Calculated properties

When the (100) face of tetragonal HfO<sub>2</sub> (hafnium oxide) in P4<sub>2</sub>/nmc, tetragonal (10.8 Å thin film) is calculated with optB88-vdW, the ionization potential is 6.1 eV.
We ran DFT (PBE) on C substituting for N (site 4 of 4) in alpha-Si3N4 in P31c (1 in 16) and found that its largest spin moment on one atom is 0.728 μB.
When a sheet of SnPtS2Se2 in Pm (3 layers) is calculated with r2SCAN meta-GGA (remark: doubtful), the electron affinity is 5.5 eV.
When a film, in (001) orientation, of VB (vanadium boride) (~9 Å thick, outermost V replaced by Ni) is calculated with r2SCAN meta-GGA, the density of states within about 0.2 eV of the Fermi level is 0.499 states/eV per atom.